We ran DFT-r2SCAN on RbLiMoO4 (space group Cc) and found that its elastic constant (C11) is 42.4 GPa, its elastic constant (C12) is 11.4 GPa, its elastic constant (C13) is 11.8 GPa, its elastic constant (C22) is 38.5 GPa, its elastic constant (C23) is 21.6 GPa and its elastic constant (C33) is 45.4 GPa.